Computed values

Q: What does SCAN give for In₂BiSbO₄ (P2/m) (remark: doubtful: it includes the strain energy of another functional's geometry)?
A: The energy of mixing from InBiO2 and InSbO2 in the R-3m structure is -0.626 meV/atom.

Q: What does r2SCAN give for calcium at the lanthanum position (CaLa) in La₃Pt₂In₃ (P6̄2m) (1 out of 9) (remark: doubtful: it includes the strain energy of another functional's geometry)?
A: The substitution energy is 0.57 eV.

Task: estimate the r2SCAN+SOC result for La₃Ga (P6₃/mmc).
Answer: density of states within about 0.4 eV of the Fermi level 1.014 states/eV per atom

Task: estimate the r2SCAN result for carbon at the oxygen position (CO) (next to 1 Ta) in Ba₄CaTa₃O₁₂ (Im3̄m) (8.33% C-doped).
Answer: density of states within about 0.4 eV of the Fermi level 0.294 states/eV per atom

Q: What does r2SCAN give for MgLuAlO₄ (R3m)?
A: The formation energy is -3.37 eV/atom.

Task: estimate the HSE06 result for bismuth at the zirconium position (BiZr) (site 1 of 2) in Zr₂Ti₃NbN₆ (P3m1) (1 out of 8).
Answer: substitution energy 8.22 eV

Task: estimate the PET-OMat-S (machine-learned potential) result for palladium at the titanium position (PdTi) (site 1 of 2) in La₄Ti₃O₁₂ (R3̄) (1 out of 6).
Answer: substitution energy 8.22 eV

Q: What does PBEsol give for HfZr2TiN4 (C2/m)?
A: The formation energy is -1.89 eV/atom.

Q: What does HSE06 give for CaMnFeSi₂ (I4̄m2) (remark: doubtful: the cell isn't fully relaxed)?
A: The formation energy is -0.29 eV/atom.

Task: estimate the SevenNet-0 (machine-learned potential) result for Ga substituting for Sn in D019 Ti3Sn (P63/mmc) (1 in 6).
Answer: substitution energy 0.04 eV

Task: estimate the HSE06 result for Sn substituting for Zr (3-fold site) in ZrMoCN (P3) (1 in 9).
Answer: density of states within about 0.4 eV of the Fermi level 0.296 states/eV per atom

Q: What does PET-MAD-S 1.6 (machine-learned potential) give for MgZn₃Se₂Te₂ (Cm)?
A: The formation energy is -0.81 eV/atom.

Task: estimate the PBEsol result for phosphorus at the vanadium position (P_V) (site 2 of 3) in Ba₅V₅O₁₄ (P3̄m1) (1 out of 5) (remark: doubtful).
Answer: substitution energy 2.56 eV

Q: What does r2SCAN give for AgGa₂S₃I (P1)?
A: The computed widest gap near the Fermi level is 1.514 eV and the computed gap between filled and empty levels is 1.514 eV.

Task: estimate the MACE-MPA-0 (machine-learned potential) result for a Np₂NSb(112̄0) slab (R3̄m) (10.0 Å slab).
Answer: surface energy 1.01 J/m2

Q: What does r2SCAN+D3(BJ) give for V substituting for Zr in ZrTiSe4 (P2/m) (1 in 4)?
A: The substitution energy is 2.43 eV.

Q: What does r2SCAN give for a Cs₂BiF₆(111) slab (Fm3̄m) (5.4 Å slab)?
A: The computed band gap is 0.00 eV.

Q: What does HSE06 give for a SrPd₂InSi(100) slab (P4/nmm) (6.5 Å slab)?
A: The work function is 3.65 eV.

Task: estimate the r2SCAN+SOC result for tin at the tantalum position (SnTa) in TaW₂Mo₃ (P4/mmm) (1 out of 4).
Answer: density of states within about 0.4 eV of the Fermi level 0.507 states/eV per atom

Q: What does PBEsol give for indium at the zinc position (InZn) in TaNi₉Zn₂ (P4/mmm) (1 out of 8)?
A: The lattice constant a is 3.581 Å, the lattice constant c is 10.63 Å, the mean distance from the doped site to its 12 nearest neighbours is 2.579 Å and the change in volume per atom is 1.186 %.

Task: estimate the HISS result for Sc2HfZn6 (P6/mmm).
Answer: computed band gap 0.00 eV

Q: What does HSEsol give for TiNiAl5 (Cm)?
A: The computed band gap is 0.00 eV.

Q: What does HSE06 give for Sc₂Au₃In (P3̄m1)?
A: The density of states within about 0.4 eV of the Fermi level is 0.400 states/eV per atom.

Task: estimate the HSEsol result for an YMn₂Ga₄(101) slab (I4/mmm) (4.0 Å slab) (remark: doubtful: it includes the strain energy of another functional's geometry).
Answer: surface energy 1.04 J/m2

Task: estimate the r2SCAN+rVV10 result for cobalt at the platinum position (CoPt) (6-fold site) in CaCu5-type SrPt₅ (1 out of 30) (remark: doubtful).
Answer: net spin moment of the cell 2.054 μB

Task: estimate the PBEsol result for K₂SiAsP (Ima2).
Answer: formation energy -0.47 eV/atom

Task: estimate the PBEsol result for palladium at the germanium position (PdGe) in Zr₃GeO₈ (I4̄2m) (1 out of 4).
Answer: substitution energy 6.06 eV

Task: estimate the r2SCAN result for gallium at the zinc position (GaZn) in CuZnAs (F4̄3m) (1 out of 8).
Answer: density of states within about 0.4 eV of the Fermi level 0.224 states/eV per atom

Q: What does PBEsol give for a neutral P-on-Sb antisite (site 3 of 4) in InGa4PSb4 (R3m) (30-atom cell, from the pure elements) (remark: doubtful: it relaxed to a cell whose proportions differ from the given one's by over 8%)?
A: The formation energy is -0.24 eV.

Q: What does r2SCAN+SOC give for Zr₄NiSn (P4/mcc)?
A: The density of states within about 0.4 eV of the Fermi level is 1.103 states/eV per atom.

Q: What does HSEsol give for Ni₅Pt₃Si₄ (I4̄2m)?
A: The computed band gap is 0.00 eV.

Task: estimate the r2SCAN+rVV10+SOC result for a neutral zinc monovacancy (VZn) in YRh₂Zn₃ (P6/mmm) (36-atom supercell, referenced to the pure elements) (remark: doubtful: it includes the strain energy of another functional's geometry).
Answer: formation energy 2.10 eV